Calculated properties

Q: What does RPBE give for TiAl (titanium monoaluminide) (P4/mmm, no. 123) (L1_0 structure, (110) plane stretched equally in both in-plane directions, free to relax along its normal)?
A: The true stress averaged over the two in-plane directions at ε_biax = 0.8% is 1.61 GPa, the true stress averaged over the two in-plane directions at ε_biax = 2% is 3.94 GPa and the true stress averaged over the two in-plane directions at ε_biax = 4% is 7.49 GPa.

Q: What does DFT (r2SCAN) give for NbAl3 (I4/mmm) (D022 structure, in biaxial tension in (001), equal strains in the plane, free along its normal)?
A: The true stress averaged over the two in-plane directions at ε_biax = 12% is 22.8 GPa, the true stress averaged over the two in-plane directions at ε_biax = 14% is 23.5 GPa and the true stress averaged over the two in-plane directions at ε_biax = 16% is 22.7 GPa.